{"formula": "Cu Σ11(113) GB + V_Cu (tight site, 2× cell)", "xc": "r2SCAN", "grain boundary segregation energy per defect [eV]": -0.0341, "specific grain-boundary energy [J/m2]": 1.22, "excess volume [Å]": 0.579, "area-specific resistance [fΩ m²]": 0.216}
{"formula": "a Σ5(310) grain boundary in Mo with C for its tight atom", "xc": "LDA (VASP, on a learned potential's structure, mesh ang: 32)", "grain boundary segregation energy per defect [eV]": -2.57}
{"formula": "Ru (10-15) GB with C and O co-segregated to interstice 1 and the compressed substitutional site respectively", "xc": "r2SCAN", "grain boundary segregation energy per defect [eV]": -1.81, "excess volume [Å]": 0.525}
{"formula": "a (20-21) grain boundary in Ru with S in hole 1 and O for its roomy atom", "xc": "HSE06 (our DFT code, on a learned potential's structure, mesh ang: 32)", "grain boundary segregation energy per defect [eV]": -1.58, "specific grain-boundary energy [J/m2]": -1.03}